compound & space group & case & functional & result \\
\hline
HfSn3SSe7 & P3m1 & - & r2SCAN+D3(BJ) & softest optical mode frequency at q = 0 (negative if unstable) 14.64 1/cm \\
GeSi8C & R3m & (10-10)-plane biaxial strain: +0.5% & r²SCAN & softest optical mode frequency at q = 0 (negative if unstable) 75.68 1/cm \\
InGa2As3 & C2221 & - & r²SCAN & softest optical mode frequency at q = 0 (negative if unstable) 58.55 1/cm; κl,avg (300 K) 18.19 W/(m K); isotopically pure lattice thermal conductivity κ_pure at room temperature, averaged over x, y and z 18.31 W/(m K) \\
LuPt2Al3 & P6/mmm & - & GGA-PBEsol & softest optical mode frequency at q = 0 (negative if unstable) 68.84 1/cm; phonon-limited basal-plane resistivity at room temperature 38.27 μΩ·cm; phonon resistivity ρph parallel to c at room temperature 16.26 μΩ·cm; EPC constant λ 0.828; electron mean free path at room temperature 7.380 nm \\
Zr2AlN & R-3m & on the lattice of Zr2InN & HSE & softest optical mode frequency at q = 0 (negative if unstable) 129.6 1/cm \\
Na4H2O2BrCl & Pm & under uniaxial strain of -3% in the [010] direction & CAM-B3LYP & softest optical mode frequency at q = 0 (negative if unstable) 69.45 1/cm \\
CaPbCdO2Br2 & Cm & - & HSE & softest optical mode frequency at q = 0 (negative if unstable) 45.12 1/cm \\
Co2Zn2Ge & P-3m1 & - & GGA-PBEsol & softest optical mode frequency at q = 0 (negative if unstable) 119.1 1/cm \\
Y2Cu2Te & P-6m2 & - & HSE & softest optical mode frequency at q = 0 (negative if unstable) 62.86 1/cm \\
CrIrTe & Cmcm & +2.4% [010]/[001] shear strain & rVV10 & softest optical mode frequency at q = 0 (negative if unstable) 71.37 1/cm \\
Na3AlGa2O6 & C2/m & - & GGA-PBEsol & softest optical mode frequency at q = 0 (negative if unstable) 165.0 1/cm; mean electronic dielectric constant ε∞ 3.397; long-wavelength index of refraction (isotropic average) 1.843 \\
CsLiMgS2 & I-4m2 & - & GGA-PBEsol & softest optical mode frequency at q = 0 (negative if unstable) 60.53 1/cm; mean electronic dielectric constant ε∞ 4.023; long-wavelength index of refraction (isotropic average) 2.006; Δn (ne − no) -0.044 \\
CdHgZn2Te4 & Cm & under uniaxial strain of -1% in the [100] direction & GGA-PBEsol & softest optical mode frequency at q = 0 (negative if unstable) 23.73 1/cm \\
Mg4SSeTe2 & R3m & - & r²SCAN & softest optical mode frequency at q = 0 (negative if unstable) 32.06 1/cm \\
Ru4RhAl5 & P4/mmm & - & GGA-PBEsol & softest optical mode frequency at q = 0 (negative if unstable) 86.38 1/cm; phonon-limited basal-plane resistivity at room temperature 7.726 μΩ·cm; phonon resistivity ρph parallel to c at room temperature 12.92 μΩ·cm; EPC constant λ 0.304; electron mean free path at room temperature 9.787 nm \\
MgPt5 & Cmmm & -0.75% uniaxial strain along [100] & EAM (force field) & softest optical mode frequency at q = 0 (negative if unstable) 83.79 1/cm \\